DFT results

r2SCAN predicts that Mn5As4 [#36] has a volume per atom of 17 Å³/atom. r2SCAN gives Mg2ZrB4O10 [#7] a volume per atom of 8 Å³/atom. r2SCAN+rVV10 gives Na4WSe4S [#62] a volume per atom of 25 Å³/atom. r2SCAN+rVV10 predicts that Cd3TeSe2 [#44] has a volume per atom of 30 Å³/atom.